According to r²SCAN, Ir3 Sr2 Zn9 (C2/c) has a smallest zinc–zinc separation d_min of 2.53 angstrom, a nearest-neighbour bond length d(Ir–Zn) of 2.58 angstrom and a nearest-neighbour bond length d(Sr–Zn) of 2.99 angstrom.

At the r²SCAN level, Ag1 Co2 Y5 (I4/mcm) shows an Y 4d partial density of states at the Fermi level per eV per Y atom of 0.79, a Co 3d partial density of states at the Fermi level per eV per Co atom of 0.44 and an Ag 4d partial density of states at the Fermi level per eV per Ag atom of 0.038.

At the r²SCAN level, As2 O6 Rh1 (C2/m) shows an average Bader charge of Rh of 1.24 e, an average Bader charge of As of 2.85 e and an average Bader charge of O of -1.16 e.

At the r²SCAN level, Ge1 Ni2 Rh1 (Fmmm) shows a C44 of 79.1 GPa, a C55 of 107 GPa and a C66 of 105 GPa.

At the r²SCAN shifted to the HSE06 gap level, K2Ce(PO4)2 (I41/amd) shows an ordinary refractive index at 589 nm of 1.80 and a real part of the refractive index for E ∥ c at 589 nm of 1.82.

At the r²SCAN level, Ag1 Ba2 N1 Ni1 (P4/mmm) shows a CIELAB lightness L* of 71, a color coordinate a* of -1, a b* coordinate in CIELAB colour space of 1 and a chroma C* of 2.

At the r²SCAN level, Ga1 Ge1 Rh4 Zn2 (P4/mmm) shows a plasma frequency of 4.79 eV, a √⟨v_F²⟩ of 8.23 ×10⁵ m/s, an electrical resistivity times electron MFP of 21.2 ×10⁻¹⁶ Ω m², a smallest intraband plasma frequency of 4.71 eV, an ωp,max of 4.83 eV and a ρλ product along the best axis of 21.0 ×10⁻¹⁶ Ω m².

According to r²SCAN, Fe1 Os1 Sc1 (Imma) has a computed band gap Eg of 0.00 eV.

According to r²SCAN, Sc6C2AsS3 (C2/m) has an interband part of Im ε(ω) at a photon energy of 0.5 eV of 3.0, an interband part of Im ε(ω) at a photon energy of 0.75 eV of 0.66, an interband part of Im ε(ω) at a photon energy of 1 eV of 0.73, an interband part of Im ε(ω) at a photon energy of 1.25 eV of 1.0, an interband part of Im ε(ω) at a photon energy of 1.5 eV of 1.2 and an interband part of Im ε(ω) at a photon energy of 2 eV of 7.9.

According to r²SCAN, Bi2 Pd9 Sn1 (P4/mmm) has a C_abs/V of a small sphere in water (400–700 nm) of 13 μm²/μm³ and a C_abs/V of a small sphere in water (700–1350 nm) of 3.2 μm²/μm³.

According to r²SCAN, Sb1 Sc6 Se3 (P21/m) has a worst-axis resistivity scaling figure of merit ρ0 × λ of 54.7 ×10⁻¹⁶ Ω m².

At the r²SCAN level, Co1 In1 La3 (R-3c) shows a real part of the relative permittivity at 633 nm of 0.12 and a dielectric loss factor ε″ at 633 nm wavelength of 17.